face-centered cubic Ar: calculated and measured properties

Electron mass
- calculated, SCAN: 0.604 m_e
- calculated, PBEsol+D3+SOC: 0.569 m_e
- calculated, LDA: 0.5 m_e
- calculated, r2SCAN+D4: 0.569 m_e
- calculated, vdW-DF3-opt1: 0.538 m_e
- calculated, TASK: 0.609 m_e
- calculated, rMGGAC: 0.622 m_e
- calculated, PBEsol: 0.615 m_e
- calculated, r²SCAN: 0.604 m_e
- calculated, MN15-L: 0.751 m_e
- calculated, HSE03: 0.611 m_e
- calculated, MS2: 0.62 m_e
- calculated, SCAN+rVV10: 0.534 m_e
- calculated, sX-LDA: 0.557 m_e
- expt.: 0.5 m_e (solid, from Wannier series of Xe impurity, impurity exciton spectra)
- expt.: 0.45 m_e (solid, from Wannier series of methyl iodide impurity, impurity absorption spectra)

Poisson's ratio
- calculated, rev-vdW-DF2: 0.277
- calculated, rVV10: 0.283
- calculated, LDA: 0.301
- calculated, HSE06+D3: 0.279
- calculated, PET-OMAD-S+D3(BJ) (machine-learned potential): 0.107
- calculated, r2SCAN+D3(BJ): 0.249
- calculated, PET-OMat-S+D3(BJ) (machine-learned potential): 0.293
- expt.: 0.25 (solid, 0 K, sonic)

Young's modulus
- calculated, LDA: 8.56 GPa
- calculated, r2SCAN+D3(BJ): 4.75 GPa
- calculated, HSE06+D3: 2.66 GPa
- calculated, PET-OMAD-S+D3(BJ) (machine-learned potential): 4.08 GPa
- calculated, PET-OMat-S+D3(BJ) (machine-learned potential): 3.79 GPa
- calculated, rVV10: 6.02 GPa
- calculated, rev-vdW-DF2: 4.99 GPa
- expt.: 3.5 GPa (solid, 0 K)
- expt.: 2.6 GPa (solid, 76.8 K, Hill average of single-crystal elastic constants)